{"formula": "Zr4PdAu", "sg": "P4/mmm", "case": "(110) surface, thickness t = 7.0 Å", "xc": "vdW-DF3-opt2", "remark": "doubtful: it includes the strain energy of another functional's geometry", "surface energy per unit area [J/m2]": 1.98}